compound  space group  system  method  remark  result
β-silicon nitride  -  pair made of Hf incorporated on the Si sublattice and O incorporated on the N sublattice, charge 0, spin 1/2, on the N site with 3 Si at a mean 1.73 Å, about Cs symmetry, nucleus: Hf with 4 N at 1.99 to 2.61 Å and 1 O at 2.08 Å, part of the defect and with the most spin  HSE06  hardly checked against measurements for such a metal; this charge is never the stable one; the orbital term is left out, and may be large; the isotropic part lacks core polarization  ¹⁷⁷Hf isotropic hyperfine parameter a_iso -3.29 MHz; ¹⁷⁷Hf anisotropic hyperfine parameter b (A∥ = a + 2b) 12.8 MHz
zinc-blende GaP  F-43m  Si on Ga's site next to a vacancy of Ga, in its lowest form at each charge  DD-r2SCAN  not checked against measurements  relaxation volume for q = -2, EF at the VBM -15.9 Å3; relaxation volume ΔV_rel of the -2 charge state, Fermi energy at the conduction band edge -10.1 Å3; lower bound over defect orientations of the formation energy change per unit tensile biaxial strain in the (001) plane, charge -2, Fermi level at VBM 87 meV/%; (dE_f/dε_∥)_max over orientations, (001) biaxial strain, tension positive, q = -2, EF = E_VBM 111 meV/%; dE_f/dε for uniaxial stress ∥ [110] (ε > 0 in tension, q = -2, EF = E_VBM, min. over orientations) 37 meV/%; max. dE_f/dε over orientations (uniaxial stress ∥ [110], tensile ε > 0, q = -2, EF = E_VBM) 55 meV/%
molybdenum phosphide (MoP)  P6̄m2  (101̄0) facet, WC-type structure, 16.8 Å slab, cut between atomic planes 1.87 Å apart, with P outermost on one side and Mo on the other, reconstructed in a cell of 6.36 × 6.47 Å, on the side cut with Mo outermost, for the P atom 0.71 Å below the outermost atom  r²SCAN  r2SCAN probably overstates the clean faces' magnetism  Bader effective charge Q -0.78 e; shortest phosphorus-molybdenum distance 2.385 Å
amorphous In-Zn oxide (In:Zn = 1:5)  -  Zn atom (bonded to 4 O; 2.88 Å from the defect) at interstitial H (charge -1; as a hydroxyl; nearest metals Zn at 2.4 Å, Zn at 2.5 Å, Zn at 2.7 Å, Zn at 2.8 Å and In at 2.8 Å)  r²SCAN  such values missed their lab check; a learned potential made the glass; it may ionize in a larger cell; metals trap two of the electrons, and in HSE06 such forms are almost never as stable as charge +1; includes a lasting rearrangement of the glass  ⁶⁷Zn quadrupole coupling constant (C_Q) 17.8 MHz; asymmetry parameter η of the electric field gradient tensor 0.61
the reaction NiCp(NO)* → Ni(cyclo[CCHCHCHCH])(NO)* + H* on Al/Ni-terminated NiAl(110) precovered with 4.3 C2H5 per nm²  -  0.94 nm² cell  harmonic transition-state theory on rev-vdW-DF2  this method missed its lab check on clean surfaces' barriers; the barrier may be too high, as the path starts above the reactants' lowest state; the layer rearranges into a higher form than its reference, and a lower one may exist; may be too fast, as any rise to the separated fragments isn't counted  base-10 logarithm of the reaction probability per incident gas molecule at 300 °C, if not blocked by the layer -5.1
interstitial O near the interface of Hf₀.₅Zr₀.₅O₂/SiO₂ on Si(001)  -  1.7 Å into the amorphous Hf0.5Zr0.5O2 from interface 2, the first interface of SiO2 with Hf0.5Zr0.5O2, bonded to 1 Si + 1 Zr at charge -2  HISS  one site in one model; shallow levels aren't counted; the defect moves or rebonds away from this site  equilibrium charge state for any Fermi level position in the Si gap -2 e
orthorhombic (Pca2_1) Hf₀.₅Zr₀.₅O₂(001) ferroelectric capacitor with W(110) electrodes at zero bias  -  8 cation planes thick, ordered alloy, bcc W strained to fit the film, abrupt single-domain model, polarization counted from cubic fluorite, with Zr in place of all the outermost cations at its top interface, polarized away from the top interface  r2SCAN+rVV10  not checked against measurements  zero-field out-of-plane polarisation of the structure at the film centre, referenced to the cubic fluorite phase 58.5 μC/cm²; electric flux density D at mid-thickness of the film 59.6 μC/cm²; out-of-plane strain ε33 at the film's midplane (reference: bulk at the same in-plane lattice) -0.2 %; mean bulk cation–anion polar displacement along the out-of-plane direction 0.29 Å
scission of the Si-N bond of Si(NH₂)₃-NH₂ (a Si3N4 model cluster) by OH⁻ in aqueous solution  -  4 further explicit waters, etchant at 1 mol/L, associative path  PBE0-D3(BJ)/SMD//B3LYP-D4  this method missed its lab check; in ωB97M-V/SMD it lies below a neighboring minimum, so is no barrier from that side  relative Gibbs energy of TS2 (hydrogen transfer, 25 °C, separated reactants as zero) 30.8 kJ mol⁻¹
vapor-phase ligand metathesis of Ga(C₂H₅)₃ with In(CH₃)₃ giving Ga(C₂H₅)₂(CH₃) and In(C₂H₅)(CH₃)₂  -  -  ωB97M-V//ωB97X-D3(BJ)  not checked against measurements  ΔrH(298 K) 1.0 kJ mol⁻¹; ΔrG(100 °C, 1 bar) -4.0 kJ mol⁻¹; ΔrG(200 °C, 1 bar) -5.4 kJ mol⁻¹; ΔrG(300 °C, 1 bar) -6.8 kJ mol⁻¹; ΔrG(400 °C, 1 bar) -8.2 kJ mol⁻¹
the reaction MoH2Cp2* → MoHCp2* + H* on Si-terminated tetragonal MoSi2(112) precovered with 3.0 (Cp) per nm²  -  1.65 nm² cell  optB88-vdW//rev-vdW-DF2  the same calculation in rev-vdW-DF2 missed its lab check on clean surfaces' barriers; the search may have missed a lower arrangement of the layer  activation barrier relative to the adsorbed reactant 0.70 eV
gaseous SiClBr  -  name: bromochlorosilylene  binary-encounter-Bethe (BEB) theory on G0W0 levels//ωB97X-D3(BJ)  not checked against measurements  ionization rate constant Kiz for Maxwellian electrons at Te = 2 eV 3.6e-16 m³/s; ionization rate constant Kiz for Maxwellian electrons at Te = 3 eV 2.9e-15 m³/s; ionization rate constant Kiz for Maxwellian electrons at Te = 5 eV 1.9e-14 m³/s; ionization rate constant Kiz for Maxwellian electrons at Te = 10 eV 9e-14 m³/s
GeO₂ (amorphous)  -  one triplet O2 molecule  rev-vdW-DF2 on r2SCAN+rVV10 geometries  not checked against measurements; a learned potential made the glass; the search can miss sites where the gas takes an electron or reacts  energy of solution at the energetically preferred site (w.r.t. the free gas, negative means bound, median of 5 model cells) -0.22 eV
silicon-I  -  pair made of Au at a substitutional site and Te at a substitutional site, charge +1, spin 1, about C3v symmetry, nucleus: Si with 4 Si at 2.34 to 2.36 Å, 3.86 Å from the atom with the most spin, mean of 6 alike  HSE06  the ground state is unsure; the isotropic part lacks core polarization  smallest-magnitude principal value of the ²⁹Si hyperfine tensor -4.17 MHz; ²⁹Si principal hyperfine coupling constant (intermediate in magnitude) -4.49 MHz; silicon-29 hyperfine interaction along the principal axis of strongest coupling -10.8 MHz
amorphous 3:1:2 indium-gallium-zinc oxide  -  O atom (bonded to 3 In and 1 Zn; 3.09 Å from the defect) at interstitial H (charge +1; as a hydroxyl; nearest metals In at 2.4 Å, In at 2.4 Å, Ga at 2.4 Å, Zn at 2.6 Å and Zn at 3.2 Å)  HSE06 on r2SCAN geometries  such values missed their lab check; a learned potential made the glass  NQCC C_Q for ¹⁷O -1.15 MHz
Ru(C6H6)(chd) adsorbed on Al-terminated RuAl(100) precovered with 16.1 H per nm²  -  1.61 nm² cell, chd: 1,3-cyclohexadiene  rev-vdW-DF2  -  minimum bond length from adsorbed-species carbon to surface aluminum 2.09 Å; max. Ru-C bond length (adsorbate) 2.29 Å; longest C-C bond length in the adsorbate 1.58 Å
(110) MgF₂  -  reaction Mg* + 2 F* + 2 CH3OH(g) → Mg vacancy + Mg(OCH3)2(g) + 2 HF(g) at a top Mg atom (originally bonded to 5 F), 1.58 nm² cell  rev-vdW-DF2//r2SCAN+rVV10  r2SCAN+rVV10 missed its lab check on which materials etch  ΔE_rxn per atom removed (overall reaction) 6.78 eV
wurtzite GaN  P63mc  F on N's site next to Mn on Ga's site, charge +2, Cs symmetry, atom: the defect's F, with 3 Ga and 1 Mn as neighbours  HSE06 at r2SCAN's lattice  -  Einstein frequency along the stiffest axis (all other atoms fixed) 241 1/cm
ordered In₀.₇₅Al₀.₂₅As  P4̄3m  Ir incorporated on the Al sublattice, an ordered alloy  HSE06  -  zero-phonon line energy E_ZPL for capture of a hole by the defect with charge 0 0.63 eV; relaxation energy E_rel (hole capture, initial charge 0) 0.15 eV; average phonon energy ⟨ħω⟩ for hole trapping at a defect of charge 0 20 meV; S (Huang–Rhys, lower bound) for h⁺ capture at q = 0 7.7; classical hole capture barrier (q = 0) 0.38 eV; emission peak energy for radiative hole capture in charge state 0 0.48 eV
baddeleyite (zirconium dioxide)  -  H incorporated on the O sublattice, threefold O site, charge +1, no free-carrier scattering, averaged over directions  HSE06 (partly with r2SCAN force constants) + T-matrix and Boltzmann transport  the same calculation in r2SCAN missed its lab check on dopants that give free carriers; the defect's scattering is probably a little low; the host's anharmonic force constants fit less well than usual  number density of defects degrading the 300 K lattice thermal conductivity by 10% 1.9e+20 cm^-3
the aqueous cleavage of the Al-N bond of Al(OH)2(H2O)-NHAl(OH)2(H2O) (a cluster model of AlN) by NH3  -  3 further explicit waters, etchant at 1 mol/L, a path on which the metal first binds the new group  PBE0-D3(BJ)/SMD//B3LYP-D4  this method missed its lab check; includes the metal's uptake of water; the metal may hold too few waters; forms with a further bridge, which can be much lower, were left out  Gibbs energy with respect to the infinitely separated reactants of the intermediate with the bond intact and a new group other than water coordinated to the metal at 25 °C -15.5 kJ mol⁻¹; Gibbs free energy of TS2 (Al–N bond cleavage) relative to the separated reactants at 25 °C 36.9 kJ mol⁻¹; free energy of the product complex with respect to the isolated reactants at 25 °C -45.9 kJ mol⁻¹
a-Ga₂O₃  -  O atom (of a hydroxyl; neighbours Ga at 1.98 Å (which has 5 O), Ga at 2.01 Å (5 O); H at 0.970 Å; 0.97 Å from the defect) at interstitial H (charge -1; as a hydroxyl; nearest metals Ga at 2.4 Å, Ga at 2.5 Å, Ga at 2.8 Å, Ga at 3.0 Å and Ga at 3.0 Å)  HSE06 ΔSCF on r2SCAN geometries  a learned potential made the glass; metals trap two of the electrons; includes a lasting rearrangement of the glass; without the cell's charged background, about 0.2 eV higher per unit of positive charge  core-electron binding energy shift ΔCEBE of O 1s from the O mean in the defect-free film 0.46 eV
gas-phase ligand exchange Ti(N(CH3)2)2Cl2 + Al(CH3)3 → Ti(N(CH3)2)(CH3)Cl2 + Al(N(CH3)2)(CH3)2  -  -  ωB97X-D3(BJ)  -  entropy of the singlet transition state relative to the separated reactants at 298 K and 1 bar -204.1 J/(mol K); vibrational zero-point component of Δ‡H on the singlet PES referenced to the separated reactants 6.6 kJ mol⁻¹
gas-phase dissociative electron attachment e⁻ + InCl2(hfac) → InCl(hfac)⁻ + Cl  -  hfac: hexafluoroacetylacetonato  r2SCAN-D4//ωB97X-D3(BJ)  not checked against measurements  thermochemical threshold at 0 K 0.39 eV
rhombohedral BTO  -  La incorporated on the Ba sublattice  r²SCAN  -  Q_Bader(La), q = +1 2.20 e